* Ba2NiPdO6 in P-3m1: PBEsol+U (remark: doubtful: the cell and its end members may not have kept one structure) ΔH_mix relative to BaNiO3 (P63/mmc) and BaPdO3 (P63/mmc) -1.651 meV/atom
* Ta2NbAsP2 in Amm2, No. 38: DFT-r2SCAN frequency of the lowest Γ-point optical mode (negative values denote imaginary frequencies) 132.8 cm⁻¹
* Au4AgSn3 in Pmm2, No. 25: optB88-vdW (remark: doubtful: it relaxed to a cell whose proportions differ from the given one's by over 8%) theoretical energy band gap 0.00 eV
* Y3RuZn2 in P4/mmm, No. 123: BEEF-vdW ΔH_f -0.41 eV/atom
* Y2PtCu in Fm-3m: PET-OMAD-S (machine-learned potential) Hill-averaged shear modulus G_H 40.48 GPa, VRH Young's modulus 106.9 GPa, second-order elastic constant C11 145.3 GPa, second-order elastic constant C12 75.80 GPa, second-order elastic constant C44 44.81 GPa, Poisson's ratio (Voigt–Reuss–Hill average) 0.320
* ordered AgIn0.5Ga0.5Se0.5Te1.5 in P1, No. 1: r2SCAN+D3(BJ) theoretical lowest direct bandgap 0.626 eV
* CdSnPAs in Cc: DFT-HSE06 volume 26.9 A^3/atom
* MgYAuCu in F-43m, No. 216: DFT-r2SCAN average DOS within approximately ±0.2 eV of the Fermi level 0.596 states/eV per atom, average Fermi velocity 6.122 10⁵ m/s, directionally averaged bare plasma frequency 5.880 eV, orientationally averaged ρλ figure of merit 9.988 10⁻¹⁶ Ω m²